Ge4C, (11-20)-oriented film, about 7 Å thick ({110} on the underlying cubic axes), with Sn for the outermost Ge
functional: r2SCAN meta-GGA
remark: doubtful
density of electronic states g(E) within roughly 0.2 eV on either side of the Fermi level: 0.293 states/eV per atom

NbCr2Se6 (C2/m), two-dimensional structure, 2 layers
functional: r2SCAN+rVV10
electron work function: 5.86 eV